{"compound": "BaLaCuSe₂S", "space_group": "Cmcm", "method": "r2SCAN+rVV10", "EFG V_zz (Ba) [×10²¹ V/m²]": 2.52, "(V_xx − V_yy)/V_zz at the Ba site": 0.53, "absolute value of the nuclear quadrupole coupling constant of barium [MHz]": 14.4, "highest-frequency Ba NQR line [MHz]": 7.51, "EFG V_zz (La) [×10²¹ V/m²]": -3.97, "(V_xx − V_yy)/V_zz at the La site": 0.65}
{"compound": "LaRhH₄", "space_group": "Immm", "method": "r2SCAN", "EFG V_zz (La) [×10²¹ V/m²]": 7.13, "(V_xx − V_yy)/V_zz at the La site": 0.76, "absolute value of the nuclear quadrupole coupling constant of lanthanum [MHz]": 35.5, "highest-frequency La NQR line [MHz]": 7.14, "EFG V_zz (Rh) [×10²¹ V/m²]": 25.8, "(V_xx − V_yy)/V_zz at the Rh site": 0.04}